DFT results

hydrogenated amorphous silicon carbonitride (SiCN:H) with 39% H (modelled as Si36N22C28H54), reaction Si-C + H2 → Si-H + H-C of one molecule with one Si-C bond, at one 1.92 Å bond picked as typical, with the attacked Si bonded to 2 N and 2 C, and the leaving C to 4 Si at angles of 98°, 106° and 108° to the bond | r2SCAN+rVV10 (remark: the glass is a bond-switching model) | computed electronic gap of the cell at k = 0 before the gas molecule enters 3.89 eV | computed zone-center band gap of the supercell with the intact molecule next to the reaction site 3.93 eV | computed E_LUMO − E_HOMO at Γ for the TS cell 3.56 eV | computed cell bandgap at the Γ point after the reaction 3.95 eV
loss of one H atom from adsorbed CH₃NHCH to the Rh(111) surface, leaving CH₃NHC* and H* | r2SCAN+rVV10//rev-vdW-DF2 (remark: the same calculation in rev-vdW-DF2 missed its lab check; the slab's lower magnetic state isn't used) | activation barrier relative to the adsorbed reactant 0.46 eV